DFT results

Crystal; Symmetry; Case; Method; Result; lab value
hafnium silicate (HfSiO4); P-6m2; under biaxial strain of +2% in the (10-10) plane; DFT-r2SCAN; computed band gap 5.21 eV; unstrained HfSiO4 (amorphous): band gap 6.0 eV
ordered Mg0.5Cd0.5Te; P-4m2; -; PBE+D3(BJ); volume 33.5 Å³ per atom; -